Compound, Space group, System, Functional, Remark, Result
PtPdCu2(1 1 0) surface, Fm-3m, 8.4 Å film, r2SCAN, -, calculated band gap Eg 0.00 eV
Ti4MoC4N, R-3m, -, optB86b-vdW, -, N(E) within ~0.4 eV of EF 0.346 states/eV per atom
MgZnSeTe, R3m, "bismuth-on-selenium substitution (BiSe), 1 in 16", PBEsol, -, net spin magnetisation per cell 1 μB; maximum atom-resolved spin moment 0.232 μB
SrPd2Si2, I4/mmm, -, AM05, doubtful: it includes the strain energy of another functional's geometry, E_f -0.80 eV per atom
In8GaBi2(0 1 0) surface, Immm, 8.0 Å film, r2SCAN, -, calculated band gap Eg 0.00 eV
BaCo2F6, P-31m, -, HSEsol, -, calculated width of the largest electronic gap close to EF 4.834 eV; calculated electronic gap between occupied and empty levels 4.834 eV; maximum atom-resolved spin moment 2.725 μB
Rb3KAg2Sb2, Pm, "Te substituting for Sb (site 2 of 2), 1 in 8", TASK, -, maximum atom-resolved spin moment 0.066 μB
Ca6YSe8, I4/mmm, "tantalum-on-calcium substitution (TaCa), 1 in 12", HSE06, -, energy of substitution 1.54 eV
In3Ga2Al2As7, P1, "neutral native gallium interstitial (Ga(i)), 28-atom cell, from the pure elements", r2SCAN+rVV10, doubtful, E_form 2.95 eV
H2MnSeO5, C2/c, -, PBEsol, not the ground state, maximum atom-resolved spin moment 4.206 μB
Au7Cu2, P-62m, -, PET-OMAD-S (machine-learned potential), -, C44 26.80 GPa; Hill-averaged Poisson ratio 0.409; isotropic aggregate VP 3.416 km s⁻¹; shear sound speed (polycrystalline) 1.342 km s⁻¹; Debye temperature (elastic) 180.1 K
Sc8C3O, R-3m, "neutral missing oxygen atom (VO), 48-atom cell", HISS, -, N(E) within ~0.4 eV of EF 0.474 states/eV per atom
Sc2SiS, R-3m, -, PET-OMat-S (machine-learned potential), -, lowest zone-center optical phonon frequency (negative if imaginary) 183.9 cm^-1
SrPd6In6, C2/m, "neutral native palladium interstitial (Pd(i)), 26-atom cell", AM05, -, N(E) within ~0.4 eV of EF 0.440 states/eV per atom
Rh2InSn(1 0 0) surface, I4/mmm, 8.7 Å film, r2SCAN, -, N(E) within ~0.2 eV of EF 0.543 states/eV per atom
In5Al2As7, I-4m2, "neutral antisite arsenic on the indium sublattice (AsIn) (site 1 of 3), 28-atom cell, from the pure elements", r2SCAN, -, E_form 2.10 eV
SbBO3, P-1, "isolated sheet, 2 layers", r2SCAN+D3(BJ), -, calculated lowest direct band-gap energy E_dir 4.022 eV
eulytite (bismuth orthosilicate), -, "tellurium-on-bismuth substitution (TeBi), 1 in 8", r2SCAN+rVV10, -, net spin magnetisation per cell 1 μB
MnFe4Co3, R-3m, -, PBEsol+DMFT, -, long-time d-shell moment in the paramagnet (maximum over sites) 3.286 μB; max. d-shell μ_inst 3.512 μB
Ti2CrRh(1 1 0) surface, P4/mmm, 6.4 Å film, PBEsol, -, E_vac − EF 4.48 eV
Ta2CuAl5, P4/mmm, "neutral Ta vacancy (next to 12 Al), 32-atom cell, from the pure elements", PET-OMat-S (machine-learned potential), -, E_form 1.43 eV
SnGeSi4, Pm, "gallium-on-silicon substitution (GaSi) (site 4 of 8), 1 in 16", mBEEF, doubtful: it includes the strain energy of another functional's geometry, energy of substitution -0.02 eV
Sn3Si5C2Ge6, P1, "neutral C vacancy (next to 4 Si), 32-atom cell, from the pure elements", PBEsol, doubtful, E_form -0.53 eV
Ru3Co, P-6m2, "neutral missing ruthenium atom (VRu) (next to 12 Ru), 36-atom cell, Co-rich", r2SCAN, -, E_form 2.64 eV